Computed values

Within r2SCAN, a neutral Ba vacancy (16-fold site) in Ba5Al6 (space group P-6m2) (33-atom cell, Al-rich) is found to have a defect formation energy of 0.9 eV.
Within r2SCAN, a neutral Se vacancy defect (v(Se)) in Pb4SSeTe2 (space group R-3m) (relative to the pure elements, supercell of 32 atoms) is found to have a defect formation energy of 2.6 eV.
A neutral Zn-on-Te antisite (Zn(Te)) (site 3 of 3) in Cd7ZnSe5Te3 (space group Pm) (relative to the pure elements, supercell of 32 atoms) was studied in LDA (remark: doubtful: it includes the strain energy of another functional's geometry), where its defect formation energy equals 3.4 eV.
Within r2SCAN, a neutral In vacancy defect (v(In)) (site 2 of 8) in In8P5As3 (space group P3m1) (relative to the pure elements, supercell of 48 atoms) is found to have a defect formation energy of 3.9 eV.